the ligand-exchange pathway from WH₂(O)F₂ + SiH₄ to WH₃(O)F + SiH₃F in the gas phase was studied in ωB97X-D3(BJ), where its W-H distance (new bond in the first product) equals 1.69 Å, its W-H Mayer bond order (new bond in the first product) equals 0.96, its Hirshfeld charge on the W in the first product equals 0.67 e, its Si-F distance (new bond in the second product) equals 1.61 Å, its Si-F Mayer bond order (new bond in the second product) equals 1.06 and its Hirshfeld charge on the Si in the second product equals 0.43 e.

the ligand-exchange pathway from WHBr₄ + SiH₄ to WH₂Br₃ + SiH₃Br in the gas phase was studied in ωB97X-D3(BJ), where its W-H distance (new bond in the first product) equals 1.66 Å, its W-H Mayer bond order (new bond in the first product) equals 0.92, its Hirshfeld charge on the W in the first product equals 0.35 e, its Si-Br distance (new bond in the second product) equals 2.21 Å, its Si-Br Mayer bond order (new bond in the second product) equals 1.13 and its Hirshfeld charge on the Si in the second product equals 0.31 e.